formula; space group; case; theory; remark; result
Mo6 V1 W5; Immm, #71; -; DFT-r2SCAN; -; electronic DOS in a window of about ±0.4 eV centered on the Fermi energy 0.460 states/eV per atom
Ge1 Se3 Te3 Y8; R-3m, #166; -; optPBE-vdW; -; electronic DOS in a window of about ±0.4 eV centered on the Fermi energy 0.473 states/eV per atom
3R-niobium diselenide; -; tantalum dopant on a niobium site, 8.33% Ta; rVV10; doubtful: the cells may differ in a second way, such as a distortion that only some of them made, so their differences needn't come from the stated change; electronic DOS in a window of about ±0.4 eV centered on the Fermi energy 0.711 states/eV per atom
O6 Ti3 Y1; R3, #146; -; DFT-HSE06; -; "electronic DOS in a window of about ±0.4 eV centered on the Fermi energy 0.242 states/eV per atom; alloy formation enthalpy from the R-3c parent compounds Ti2O3 and Y2O3 113.8 meV atom⁻¹"